Calculated properties

crystal; space group; system; theory; remark; result
hexagonal Ta5N6; P63/mcm, no. 193; interstitial O diffusion, least favorable direction for diffusion, contained in the (001) plane; PBEsol + harmonic transition-state theory on rescaled r2SCAN geometries and vibrations; "not checked against measurements; the real crystal is probably full of vacancies, unlike this ideal one; a lower path may have been missed; most of the impurity would be trapped at vacancies, so a measured diffusivity would be lower"; "log10 of the diffusion coefficient in m²/s at 100 °C -39.8; log10 of the diffusion coefficient in m²/s at 400 °C -24.8; log10 of the diffusion coefficient in m²/s at 800 °C -17.8; apparent activation energy of the diffusion coefficient at 400 °C 2.50 eV; log10 of the diffusion pre-exponential factor D_0 (m²/s) at 400 °C -6.1"
hexagonal HfB2 (hafnium diboride); P6/mmm, no. 191; Ta dissolved, rich limits from the elemental reference phases or the onset of spontaneous vacancy formation, neglecting secondary compound phases; RPBE on r2SCAN geometries; "not checked against measurements; may not be converged with the cell's size; this route is in doubt"; "equilibrium activation energy for diffusion by the interstitial mechanism, relative to its most stable site (Hf-rich limit) 14.70 eV; equilibrium activation energy for diffusion by the interstitial mechanism, relative to its most stable site (B-rich limit) 17.63 eV"
gas-phase reaction between YCl3 and CH3 yielding YCl2 and CH3Cl by abstraction; -; -; PBE0-D3(BJ)//ωB97X-D3(BJ); "the same calculation in ωB97M-V missed its lab check on activation energies; the saddle lies below the separated products"; ΔH‡(298 K) relative to separated reactants on the doublet surface 111.1 kJ mol⁻¹
S on C's site near the interface of SiO2 on the polar faces of 4H-SiC; -; 1.2 Å into the 4H-SiC from interface 1, the Si face, (0001), of 4H-SiC against SiO2, at a site bonded to 4 Si; TASK; "one site in one model; shallow levels aren't counted"; "trap charge state in equilibrium with E_F at E_v of 4H-SiC 2 e; stable charge state at the CBM of 4H-SiC 0.00 e"
chlorine transfer to the surface (SiH2Cl2* → SiH2Cl* + Cl*) on Si-terminated Mo3Si(110) with an initial Si adatom density of 8.9 nm⁻²; -; slab area 1.35 × 10⁻¹⁴ cm² per cell; optB88-vdW//rev-vdW-DF2; not checked against measurements; reaction energy for separately adsorbed reactants and products -0.71 eV
α-cristobalite SiO2(101) with 4.9 single silanols per nm²; -; band of the symmetric C-H stretch of CH3 bonded to Al (one mode per cell) at the reacting site after the step O-SiMe3* + AlMe2(OiPr) → O-AlMe(OiPr)* + SiMe4 (earlier: SiMe3(NMe2) binds at O-H and loses NMe2 as HNMe2), 1.6 nm² cell; DFT (PBEsol); the product may have lower forms; ⟨d⟩ of the stretching bonds 1.105 Å
interstitial H in amorphous In2O3 (in cells of 150 atoms); -; charge +1, as a hydroxyl whose O is bonded to In at 2.15 Å, In at 2.23 Å, In at 2.24 Å, with the next O 1.73 Å from H; r2SCAN meta-GGA; "a learned potential made the glass; this method's wavenumbers just missed their lab check"; "calculated harmonic O-H stretch frequency 3074 cm⁻¹; O–H bond distance 0.998 Å; Bader net charge on hydrogen 0.61 e"
C diffusion into the Al-terminated Al3Ti(110) surface; -; C coverage 1.4 atoms/nm², from the most stable surface site to the most stable subsurface site up to 2.15 Å deep; BEEF-vdW on rescaled rev-vdW-DF2 geometries; not checked against measurements; overall activation barrier E_a (not ZPE-corrected) 0.54 eV
4H-carborundum; -; Cl-on-C substitution complexed with a vanadium-on-Si substitution, ground-state configuration in each charge state; r2SCAN meta-GGA; "the spin is unsure; not checked against measurements"; "(+2/+1) thermodynamic transition level above the valence band edge 1.71 eV; dε(+2/+1)/dP, referenced to the VBM 8 meV/GPa; pressure coefficient of E_C − ε(+2/+1) -6 meV/GPa"
NH2 adsorbed on Mo(321) with a precoverage of 3.0 (CH3)3CN nm⁻²; -; slab area 1.67 × 10⁻¹⁴ cm² per cell; optB88-vdW//rev-vdW-DF2; "the same calculation in rev-vdW-DF2 missed its lab check on clean surfaces; the layer has a lower arrangement that the search missed; the search may have missed a lower arrangement of the layer; the clean surface's cell may differ in width"; change in adsorption energy relative to the clean surface (positive = weaker binding) 0.20 eV
solution-phase oxidation of the Ge-Ge linkage of Ge(GeH3)3-GeH3 (a molecular cluster representing germanium) by H2O2 together with F⁻ in water; -; 3 more explicit waters, c(etchant) = 1 mol/L, etchant preassembled, oxidation in one step; ωB97M-V/SMD//B3LYP-D4; "this method missed its lab check; ωB97M-V's barriers for Ge and SiGe are far above those from measured etch rates"; "gas-phase electronic contribution to ΔG‡ at 25 °C 42.7 kJ mol⁻¹; implicit solvation term in ΔG‡ (25 °C) 68.1 kJ mol⁻¹; zero-point correction to the Gibbs free energy barrier at 25 °C -4.4 kJ mol⁻¹; thermal enthalpy term in the activation free energy at 25 °C 1.0 kJ mol⁻¹; entropy term (-TΔS) of the free energy barrier at 25 °C 53.3 kJ mol⁻¹"
In-Ga-Zn oxide (amorphous, 1:3:6 metal atomic ratio); -; "O atom (of a hydroxyl; neighbours Zn at 2.01 Å (which has 4 O), In at 2.24 Å (4 O); H at 0.980 Å; 0.98 Å from the defect) at interstitial H (charge -1; as a hydroxyl; nearest metals Zn at 2.5 Å, Zn at 2.6 Å, In at 2.7 Å, In at 2.8 Å and In at 3.1 Å)"; r2SCAN meta-GGA; "not checked against measurements; a learned potential made the glass; metals trap two of the electrons, and in HSE06 such forms are almost never as stable as charge +1; without the cell's charged background, about 0.2 eV higher per unit of positive charge; with the core hole its sign may differ"; "initial-state O 1s core-level shift (CLS) from the mean O binding energy in the defect-free film -0.04 eV; initial-state ΔBE(O 1s) vs. the same atom without the defect 0.49 eV"